{"formula": "MoO2Cl2(ads) on Si-precovered Mo(110) with an Si areal density of 16.9 × 10^14 cm⁻²", "case": "1.12 nm² cell", "xc": "RPBE//rev-vdW-DF2", "remark": "the same calculation in rev-vdW-DF2 missed its lab check on clean surfaces; the surface itself rearranges; the layer rearranges into a higher form than its reference, and a lower one may exist; a ligand has nearly left the adsorbed molecule; it may split as it lands", "adsorption energy relative to that on the clean surface (positive = destabilized) [eV]": 2.58}
{"formula": "HCOO/Ru(0001) with 1.9 EtCp nm⁻² preadsorbed", "case": "1.59 nm² cell", "xc": "optB88-vdW//rev-vdW-DF2", "remark": "the same calculation in rev-vdW-DF2 missed its lab check on clean surfaces; the clean surface's cell may differ in width", "adsorption energy relative to that on the clean surface (positive = destabilized) [eV]": -0.19}
{"formula": "Rh(CH2CHCH2)3(ads) on O-precovered Rh(111) with an O areal density of 10.2 × 10^14 cm⁻²", "case": "1.57 nm² cell", "xc": "rev-vdW-DF2", "remark": "this method missed its lab check on clean surfaces; it may split as it lands", "adsorption energy relative to that on the clean surface (positive = destabilized) [eV]": -0.03}
{"formula": "atomic Ni adsorbed on Al/Ni-terminated NiAl(110) precovered with 2.4 Ni(Cp) per nm²", "case": "1.64 nm² cell", "xc": "r2SCAN+rVV10//rev-vdW-DF2", "remark": "the same calculation in rev-vdW-DF2 missed its lab check on clean surfaces; the clean surface's cell may differ in width", "adsorption energy relative to that on the clean surface (positive = destabilized) [eV]": -0.53}